Simulation summary

Within HLE17, the orthorhombic K2BC3N3(010) surface (space group Fdd2) (13.3 Å film) is found to have a CBM depth below vacuum of 2.21 eV.
A two-dimensional crystal of monoclinic AgNCO (space group P21/m) (2 layers) was studied in GAM, where its CBM depth below vacuum equals 4.46 eV.
A thin (100)-oriented layer of Ba2MgF6 (about 8 Å thick (on the ordered crystal's own axes), with Br for the outermost F) was studied in DFT-PBEsol, where its CBM depth below vacuum equals 2.14 eV.
Within DFT-HSE06, the trigonal RaCa2As2(11-20) surface (space group P-3m1) (12.2 Å film) is found to have a CBM depth below vacuum of 2.48 eV.
A two-dimensional crystal of monoclinic Bi2STeI2 (space group Pm) (2 layers) was studied in TASK (remark: doubtful), where its CBM depth below vacuum equals 4.59 eV.
the rhombohedral CaLa2ZrO6(10-10) surface (space group R-3) (5.2 Å film) was studied in DFT-HSE06, where its CBM depth below vacuum equals 1.58 eV.
The neutral point defect Si_{In} in a sheet of InSiS3 (30-atom cell) was studied in LAK (remark: doubtful), where its CBM depth below vacuum equals 4.51 eV.
Within DFT-HSE06, the tetragonal MgCdZn2O4(100) surface (space group I-4m2) (11.1 Å film) is found to have a CBM depth below vacuum of 3.19 eV.
The (11-20) surface of Ca3SeC3 (space group P-6m2) (6.1 Å film) was studied in DFT-r2SCAN, where its CBM depth below vacuum equals 2.68 eV.
Within HISS, the (010) surface of Sn3GeSi2 (space group Cm) (8.5 Å film, hydrogen-capped) (remark: doubtful: this k-mesh is coarse for a metal) is found to have a CBM depth below vacuum of 3.21 eV.
the tetragonal MgS(101) surface (space group P42/mnm) (10.5 Å film) was studied in TASK, where its CBM depth below vacuum equals 1.04 eV.
Within HSEsol, Bi substituting for La in a sheet of LaFI2 (1 in 9) is found to have a CBM depth below vacuum of 3.37 eV.
The (010) surface of NbCrTe5 (space group P21/m) (5.7 Å film) was studied in DFT-PBEsol, where its CBM depth below vacuum equals 4.42 eV.
Within v2-sregTM, the orthorhombic SrS3(010) surface (space group Aea2) (8.1 Å film) is found to have a CBM depth below vacuum of 3.46 eV.
Within DFT (LDA), a sheet of SrMgBiI (space group R-3m) (2 layers) is found to have a CBM depth below vacuum of 3.88 eV.
Within r2SCAN+D3(BJ), the (010) surface of RbHS (space group P21/m) (15.1 Å film) is found to have a CBM depth below vacuum of 1.26 eV.